Calculated properties

Within rev-vdW-DF2, CH3N(CH)CCH2(ads) on CoAl(110) with Al/Co termination (remark: this method missed its lab check) is found to have a formation energy (against CH4(g), NH3(g) and H2(g)) of 4.19 eV. Within r2SCAN+rVV10, Pd-for-Se substitution in a freestanding 2H-phase WSe2 monolayer (remark: not checked against measurements) is found to have a formation energy when neutral (from fcc Pd and solid Se) of 2.66 eV. Within r2SCAN ΔSCF on r2SCAN+rVV10 geometries, a surface Ir atom (bonded to 9 Ir, and to F of the adsorbate; level with the adsorbate-free surface's top heavy atom; one of 2 alike) beside intact adsorbed TiF4 on Ir(111) (clean surface) (coverage 0.98 × 10¹⁴ cm⁻²) (remark: its lab check passed, but had no case like this) is found to have a core-level Ir 4f7/2 binding energy (from the Fermi level, calibrated to one measured line) of 60.69 eV, a core-level Ir 4f7/2 binding-energy shift (relative to the substrate's own line) of -0.12 eV, an initial-state part of the Ir 4f7/2 shift (relative to the substrate's own line) of -0.12 eV and a final-state (screening) part of the Ir 4f7/2 shift (relative to the substrate's own line) of 0.00 eV. Within ωB97M-V/SMD//B3LYP-D4, the conversion of HF and Ge(GeH3)4 to GeF(GeH3)3 and GeH4 in an aqueous medium (solutes in molecular (undissociated) form, 1 M in pure water, implicit solvation only) (remark: checked against only a few measurements; the continuum hydrates HF too weakly) is found to have a Gibbs energy of reaction at 25 °C of -11.3 kJ/mol and an electronic energy of reaction of 2.6 kJ/mol. Within harmonic transition-state theory on optB88-vdW//rev-vdW-DF2, the reaction cyclo[C(C(CH)(CH2))CH(O)CHC(C)CHCH]* + O* → cyclo[C(C(C)(CH2))CH(O)CHC(C)CHCH]* + OH* on Ru(0001) (remark: the same calculation in rev-vdW-DF2 missed its lab check on barriers) is found to have a log10 of the forward rate constant in s⁻¹ (200 °C, per site at unit coverages) of -2.7, a log10 of the forward rate constant in s⁻¹ (300 °C, per site at unit coverages) of 0.0, a log10 of the forward rate constant in s⁻¹ (400 °C, per site at unit coverages) of 2.0 and a log10 of the backward rate constant in s⁻¹ (300 °C, per site at unit coverages) of 4.2. Within PBE0-D3(BJ), the gas-phase reaction MgCp2(NMe3) → MgCp2 + NMe3 (remark: not checked against measurements) is found to have a bond dissociation enthalpy at 298 K of 15.7 kJ/mol and a reaction entropy at 298 K and 1 bar of 153 J/(mol K). Within r2SCAN-D4//rev-vdW-DF2, the sublimation W2Cl10(s) → W2Cl10(g) (molecular crystal, space group P-1, 1 formula unit per primitive cell, hypothetical packing copied from the Mo analogue) (remark: the same calculation in rev-vdW-DF2 missed its lab check on differences between like compounds; the crystal's electronic state is unsure) is found to have a static sublimation energy (no vibrations) of 111.0 kJ/mol, a sublimation enthalpy at 298 K of 106.1 kJ/mol and a D4 dispersion part of the static sublimation energy of 76.7 kJ/mol. Within r2SCAN-D4/SMD//B3LYP-D4, hydrolytic Si–Si cleavage by solvent water at a SiH2-Si edge position of the H-passivated Si10 cage mimicking Si(100) (extra explicit H2O: 3, medium: pure water, path: associative, not the lowest found) (remark: this method missed its lab check; rough, as a constrained structure stands in for a saddle) is found to have a Gibbs energy barrier at 25 °C (largest rise from the reactants or any minimum reached first) of 124.2 kJ/mol. the Pd(111)/Pca2_1-Hf0.5Zr0.5O2(111)/Pd(111) junction in short circuit (6 cation planes thick, ordered alloy, fcc Pd strained to fit the film, abrupt single-domain model, polarization counted from cubic fluorite, at the interface that the polarization points away from) was studied in r2SCAN+rVV10 (remark: not checked against measurements), where its areal density of contacts from the film's O to the electrode's Pd equals 6.6 per nm², its shortest length of contacts from the film's O to the electrode's Pd equals 1.99 Å, its mean length of contacts from the film's O to the electrode's Pd equals 2.10 Å, its areal density of contacts from the film's Hf to the electrode's Pd equals 15.5 per nm², its shortest length of contacts from the film's Hf to the electrode's Pd equals 3.02 Å and its mean length of contacts from the film's Hf to the electrode's Pd equals 3.45 Å. Within binary-encounter-Bethe (BEB) theory on Hartree-Fock orbitals with an ωB97M-V threshold, gaseous MgCl (name: magnesium monochloride) (remark: not checked against measurements) is found to have a total electron-impact ionization cross section at 50 eV of 6.81 Å², a total electron-impact ionization cross section at 70 eV of 6.63 Å², a total electron-impact ionization cross section at 100 eV of 6.03 Å², a total electron-impact ionization cross section at 200 eV of 4.36 Å², a total electron-impact ionization cross section at 500 eV of 2.38 Å² and a total electron-impact ionization cross section at 1000 eV of 1.40 Å². Within DFT (r2SCAN), the Σ73 (11 -3 4)[11-2] symmetric tilt grain boundary in bcc Mo is found to have a radius of the largest interstitial hole, to the nearest nucleus of 2.23 Å. Within ωB97M-V/C-PCM//B3LYP-D4 with no outer waters, the solution-phase equilibrium C6H4NO2⁻ + [Cu(H2O)6]²⁺ ⇌ [Cu(C6H4NO2)(H2O)4]⁺ + 2 H2O (solvent: water) (ligand, in any protonation state: picolinate) (remark: the same calculation in ωB97M-V/SMD missed its lab check) is found to have a log10 of the binding constant at 25 °C of 22.0. the first transition state in the aqueous cleavage of the Si-H bond of Si(SiH3)(CH3)(OH)-H (a cluster model of silicon with carbon) by water (3 further explicit waters, in pure water, associative path; at this point: Si-O forms and H transfer) was studied in B3LYP-D4/C-PCM, where its Si-H distance (bond to the leaving group) equals 1.559 Å, its magnitude of the imaginary frequency equals 544 cm-1, its Si-O distance (forming bond) equals 1.785 Å and its angle between the forming bond and the bond to the leaving group equals 85 degrees. Within r2SCAN+rVV10, tBuSH adsorbed on α-cristobalite SiO2(101) with 4.9 single silanols per nm² (adsorbed as the whole molecule, 0.61 per square nanometre) is found to have a deformation energy of the surface of 0.12 eV, a deformation energy of the adsorbate of 0.00 eV, an interaction energy of the deformed adsorbate and surface of -0.75 eV and a nonlocal dispersion term of the adsorption energy of -0.24 eV. Within DFT (r2SCAN), an O atom (bonded to 3 In and 1 Ga at 2.02 to 2.46 Å) in a-InGaZnO (In:Ga:Zn = 2:2:1) (melt-quench model no. 5, without defects) (remark: such values missed their lab check; a learned potential made the glass) is found to have a quadrupole coupling C_Q of ¹⁷O of 2.94 MHz and a field-gradient asymmetry η of 0.80. Within rev-vdW-DF2, CH4(ads) on RhAl(110) with Al/Rh termination (remark: this method missed its lab check) is found to have an adsorption energy (negative if bound) of -0.12 eV. An O atom (neighbours Zn at 1.88 Å (which has 4 O), Zn at 1.91 Å (4 O), In at 2.13 Å (5 O); 2.81 Å from the defect) at an O vacancy (charge +1; the missing O was bonded to 1 Ga and 3 Zn; nearest metals Zn at 1.8 Å, Zn at 2.1 Å, Zn at 2.3 Å, Ga at 2.7 Å and Zn at 2.9 Å) in a-InGaZnO (In:Ga:Zn = 1:3:6) was studied in LAK on r2SCAN geometries (remark: a learned potential made the glass; this form is never the stable one in HSE06), where its net s spin on the atom (in its PAW sphere) equals 0.006 electrons and its net p spin on the atom (in its PAW sphere) equals 0.051 electrons. Within LAK + Boltzmann transport with a constant mean free path, Heusler ScCu2Ga (relaxed using the r2SCAN functional) (remark: the same calculation in r2SCAN missed its lab check) is found to have an apparent carrier density from the size of the mean Hall coefficient at 295 K of 2.30 ×10²² cm⁻³ and a Hall mobility at 295 K per nm of mean free path of 1.98 cm²/(V s). Within r2SCAN+rVV10, wz-GaN with a cation-site La concentration of 16.7% ((0001) film, +3% biaxial strain, Ga40La8N48 SQS cell, homogeneous polarization switching via the h-BN-like structure) is found to have a volume per cation site (at the transition state) of 25.73 Å³, a c/a ratio (at the transition state) of 1.496 and a calculated band gap (at the transition state) of 1.46 eV. The reaction Mo(NtBu)2(NMe2)2 → Mo(NtBu)2(NMe2)* + NMe2* (Mo(NtBu)2(NMe2)2 = bis(tert-butylimido)bis(dimethylamido)molybdenum) at a full inhibitor layer of ethanol (bound by EtOH → C2H5O* + ½ H2; 6.7 per nm²) on bare TiN(100) (1.78 nm² cell, gas at 10 Pa) was studied in transition-state theory on r2SCAN+rVV10 (remark: not checked against measurements; from a constrained structure, not a true saddle; the final products' energy is unknown; with estimated vibrations), where its log10 of the net rate per site in s⁻¹, ignoring competing reactions (150 °C) equals -45.5, its log10 of the net rate per site in s⁻¹, ignoring competing reactions (250 °C) equals -38.2 and its log10 of the net rate per site in s⁻¹, ignoring competing reactions (350 °C) equals -33.2. Within B2GP-PLYP-D3(BJ)//ωB97X-D3(BJ), the splitting of a free IrO2Cl molecule into neutral IrO2 and Cl fragments (remark: not checked against measurements) is found to have a bond dissociation energy at 0 K of 3.54 eV. Within transition-state theory on PBE0-D3(BJ), the gas-phase reaction GeCl3(OMe) → GeHCl3 + HCHO (remark: not checked against measurements) is found to have a log10 of the high-pressure rate constant in s⁻¹ (200 °C) of -18.7, a log10 of the high-pressure rate constant in s⁻¹ (300 °C) of -13.2 and a log10 of the high-pressure rate constant in s⁻¹ (400 °C) of -9.3. The reaction Si2H6(g) → SiH3* + SiH3* (dissociative adsorption) at neighbouring atoms of two dimers in one row (bare Ge and bare Ge) on Si(001)-(2×1) with all other surface sites capped by H (in-plane supercell area 2.36 nm²) was studied in HSE06-D3(BJ)//r2SCAN+rVV10 (remark: not checked against measurements), where its adsorption energy before reaction (negative if bound) equals -0.64 eV and its reaction energy (from the separated reactants to the product) equals -2.65 eV. Within DFT (r2SCAN), an O atom (bonded to 2 In and 1 Ga; 2.70 Å from the defect) at interstitial H (charge -1; as H on metal; nearest metals In at 1.8 Å, In at 2.0 Å, In at 2.4 Å, In at 3.2 Å and In at 3.6 Å) in a-InGaZnO (In:Ga:Zn = 4:1:1) (remark: such values missed their lab check; a learned potential made the glass; the structure isn't a minimum in HSE06; usually not the lowest form at this charge; includes a lasting rearrangement of the glass) is found to have a quadrupole coupling C_Q of ¹⁷O of 5.79 MHz and a field-gradient asymmetry η of 0.27. the conversion of adsorbed MoI4 and adsorbed SiH3 into adsorbed MoI3 and adsorbed SiH3I on Si-terminated Mo3Si(110) was studied in r2SCAN+rVV10//rev-vdW-DF2 (remark: this method puts whole depositions too far uphill), where its reaction energy (each species adsorbed separately) equals -0.63 eV. An In atom (with a share of the trapped electrons; neighbours O at 2.14, 2.14, 2.39 and 2.46 Å; nearest metal Zn at 2.60 Å; 1.85 Å from the defect) at an O vacancy holding one H (charge -1; as H on metal; the missing O was bonded to 2 In and 2 Zn; nearest metals Zn at 1.6 Å, In at 1.9 Å, Zn at 2.3 Å, In at 2.8 Å and Zn at 3.5 Å) in a-InGaZnO (In:Ga:Zn = 1:1:2) was studied in LAK ΔSCF on r2SCAN geometries (remark: not checked against measurements; a learned potential made the glass; metals trap two of the electrons, and in HSE06 such forms are almost never as stable as charge +1; without the cell's charged background, about 0.2 eV higher per unit of positive charge), where its core-level In 3d binding-energy shift (relative to its element's mean in the defect-free film) equals -0.40 eV. Vanadium at the carbon position in 3C-SiC (F-43m) (growth conditions chosen to minimise the dopant's formation energy, chemical potentials of -1.01 eV (V) and -0.4 eV (C) referenced to the elements) was studied in r2SCAN with HSE06 band edges (remark: not checked against measurements), where its formation energy with Fermi level at valence band top (charge +2) equals 4.34 eV, its formation energy with Fermi level at valence band top (charge +1) equals 5.67 eV, its formation energy with Fermi level at valence band top (charge 0) equals 7.54 eV, its formation energy with Fermi level at valence band top (charge -1) equals 10.15 eV and its formation energy with Fermi level in mid gap equals 6.57 eV. The reaction O-H* + Hf(MeCp)2Me(OMe) → O-Hf(MeCp)2(OMe)* + CH4 (Hf(MeCp)2Me(OMe) = methoxo(methyl)bis(methylcyclopentadienyl)hafnium) at a full inhibitor layer of butylphosphonic acid (bound by BuPO3H2 + OH* → PC4H10O3* + H2O; 3.3 per nm²) on amorphous HfO2 with 6.7×10¹⁴ OH/cm² (in-plane cell area 1.19 nm²) was studied in ωB97M-V//r2SCAN+rVV10 (remark: not checked against measurements; a spectator ligand has slipped on or left its metal; an unconfirmed saddle; one patch of a glass that a learned potential made), where its transition-state energy (relative to the separated reactants) equals 1.67 eV, its activation barrier (from the adsorbed state) equals 2.73 eV and its shift of the transition-state energy by the inhibitor (inhibited less uninhibited surface, each at its best site) equals 2.16 eV. SiH3SiH2 adsorbed on Si-terminated CoSi2(111) precovered with 5.4 SiCl per nm² (1.12 nm² cell) was studied in RPBE//rev-vdW-DF2 (remark: the same calculation in rev-vdW-DF2 missed its lab check on clean surfaces), where its formation energy (against SiH4(g) and H2(g)) equals 0.26 eV. Within B2GP-PLYP-D3(BJ)//ωB97X-D3(BJ), ion-pair dissociation of gaseous MoS into Mo⁺ and S⁻ by electron impact (remark: not checked against measurements) is found to have a thermochemical threshold energy at 0 K of 8.73 eV. The removal of one surface atom as Al(g) on bare Al(111) following fluorine adsorption, 29.0 × 10¹⁴ cm⁻² F added (0.83 nm² slab cell) was studied in rev-vdW-DF2//r2SCAN+rVV10 (remark: not checked against measurements; a rebuilt layer, which a real surface needn't reach; an upper bound), where its removal energy (at the easiest site found, with any ligands taken from the surface) equals 5.74 eV. Within binary-encounter-Bethe (BEB) theory on Hartree-Fock orbitals with an ωB97M-V threshold, gaseous P(vinyl)2 (name: divinylphosphorus) (remark: not checked against measurements) is found to have a total electron-impact ionization cross section at 8 eV of 0.100 Å², a total electron-impact ionization cross section at 10 eV of 0.440 Å², a total electron-impact ionization cross section at 12 eV of 1.12 Å², a total electron-impact ionization cross section at 15 eV of 2.67 Å², a total electron-impact ionization cross section at 20 eV of 5.42 Å² and a total electron-impact ionization cross section at 30 eV of 9.44 Å².